Calculated properties

formula & system & method & remark & result \\
\hline
bare TiN(100) slab & tricarbonyl(trimethylenemethane)ruthenium adsorbed on a full inhibitor layer of diethyl sulfide (bound by Et2S → C2H5S* + C2H5*; 2.2 per nm²), simulation cell cross-section 1.78 nm² & optB88-vdW//r2SCAN+rVV10 & not checked against measurements & adsorption energy of the intact molecule, negative when bound -1.04 eV \\
(0001)-oriented wurtzite ZnO with a hydroxyl-terminated surface carrying 5.6 bridged OH groups/nm² & reaction Ru(EtCp)2 → Ru(EtCp)* + EtCp* (Ru(EtCp)2 = bis(ethylcyclopentadienyl)ruthenium), A = 1.08 nm², P = 10 Pa & transition-state theory on rev-vdW-DF2//r2SCAN+rVV10 & this method missed its lab check on sticking probabilities; crowded by its periodic images; the polar slab has an unscreened field; the product can fall back, so it assumes a further step that takes 1 s; the saddle covers only part of the step & log10 of the net turnover frequency in s⁻¹ at 150 °C, neglecting competing reactions -10.3; log10 of the net turnover frequency in s⁻¹ at 250 °C, neglecting competing reactions -9.7; log10 of the net turnover frequency in s⁻¹ at 350 °C, neglecting competing reactions -10.3; log10 of the net turnover frequency in s⁻¹ at 450 °C, neglecting competing reactions -10.7 \\
bare (110) face of tungsten & reaction [C6H6N]* + AlCl3 → Cl* + [C6H6N]AlCl2* at a full inhibitor layer of aniline (bound by aniline → C6H6N* + ½ H2; 2.7 per nm²), A = 1.48 nm², P = 10 Pa & transition-state theory on r2SCAN+rVV10 & not checked against measurements; the product can fall back, so it assumes a further step that takes 1 s; with estimated vibrations & log10 of the net turnover frequency in s⁻¹ at 150 °C, neglecting competing reactions -3.5; log10 of the net turnover frequency in s⁻¹ at 250 °C, neglecting competing reactions -2.8; log10 of the net turnover frequency in s⁻¹ at 350 °C, neglecting competing reactions -2.4 \\
amorphous Al2O3 with 7.2 OH/nm², functionalized by O-H* + MoOF4 → O-MoOF3* + HF & reaction MoOF3* + H2 → MoHOF2* + HF, A = 1.11 nm², P = 10 Pa & transition-state theory on ωB97M-V//r2SCAN+rVV10 & not checked against measurements; a lower path may exist; one patch of a glass that a learned potential made; the slab has a lower form & Arrhenius activation energy Ea with the adsorbed state as initial state, T = 250 °C 1.44 eV; log10(k/s⁻¹) from the adsorbed state at 250 °C -3.3; log10 of the reverse rate constant in s⁻¹ at 250 °C 9.7; log10 of the reactive sticking coefficient at 250 °C -16.2 \\
bare (111) face of copper & reaction SiMe2Cl2 → SiMe2Cl* + Cl* (SiMe2Cl2 = dichlorodimethylsilane), A = 0.88 nm², P = 10 Pa & transition-state theory on optB88-vdW//r2SCAN+rVV10 & r2SCAN+rVV10 missed its lab check on sticking probabilities & log10(k/s⁻¹) from the adsorbed state at 250 °C 3.1 \\
bare (0001) face of ruthenium & reaction HfCp2Me2 → C12H15Hf* + H* (by C-H scission; HfCp2Me2 = bis(cyclopentadienyl)dimethylhafnium) at a full inhibitor layer of butanal (bound by butanal → C4H7O* + ½ H2; 3.8 per nm²), less one molecule per cell,, A = 1.57 nm², P = 10 Pa & transition-state theory on optB88-vdW//r2SCAN+rVV10 & not checked against measurements; an unconfirmed saddle; assumes that the H is carried off; with estimated vibrations & log10 of the net turnover frequency in s⁻¹ at 150 °C, neglecting competing reactions 4.1; log10 of the net turnover frequency in s⁻¹ at 250 °C, neglecting competing reactions 3.8; log10 of the net turnover frequency in s⁻¹ at 350 °C, neglecting competing reactions 2.9 \\
Mo(110), with half a layer of O in threefold hollows (2×1) & HfCl4 adsorbed on a full inhibitor layer of aniline (bound by aniline → C6H6N* + ½ H2; 3.9 per nm²), less one molecule per cell,, 1.82 nm² cell & r2SCAN+rVV10 & not checked against measurements; it binds more strongly between the inhibitors & adsorption energy of the intact molecule, negative when bound -0.67 eV \\
amorphous Si3N4 with surface densities of 4.3 NH2 and 4.3 NH per nm² & HfCl4 adsorbed on a full inhibitor layer of phenol (bound by phenol → C6H5O* + H*; 1.7 per nm²), less one molecule per cell,, A = 1.16 nm², P = 10 Pa & transition-state theory on HSE06-D3(BJ)//r2SCAN+rVV10 & not checked against measurements; one patch of a glass that a learned potential made; the slab has a lower form; with estimated vibrations & log₁₀ of the equilibrium fractional surface coverage of the undissociated molecule at 250 °C, reactions excluded 0.0 \\